Calculations on the S_O–Ti_Hf center in baddeleyite-type HfO₂ with PBE0 yield a complex binding energy for (S_O–Ti_Hf)⁺⁴ formed from S_O⁺⁴ + Ti_Hf⁰ (positive = bound) of 1.58 eV, a complex binding energy for (S_O–Ti_Hf)⁺² formed from S_O⁺² + Ti_Hf⁰ (positive = bound) of 0.75 eV, a complex binding energy for (S_O–Ti_Hf)⁰ formed from S_O⁰ + Ti_Hf⁰ (positive = bound) of 0.75 eV, a complex binding energy for (S_O–Ti_Hf)⁻¹ formed from S_O⁰ + Ti_Hf⁻¹ (positive = bound) of 0.68 eV and a complex binding energy for (S_O–Ti_Hf)⁻² formed from S_O⁰ + Ti_Hf⁻² (positive = bound) of 0.76 eV.